First-principles data

Calculations on an interstitial Ru atom (Ru<sub>i</sub>) in diamond cubic Si in Fd-3m (charge -1, spin 1/2, about D2d symmetry, nucleus: Si with 4 Si at 2.35 to 2.36 Å, 4.48 Å from the atom with the most spin, mean of 4 alike) with HSE06 (remark: the isotropic part lacks core polarization) yield a principal ²⁹Si hyperfine value (smallest in size) of 3.13 MHz, a principal ²⁹Si hyperfine value (middle in size) of 4.47 MHz and a principal ²⁹Si hyperfine value (largest in size) of 4.48 MHz.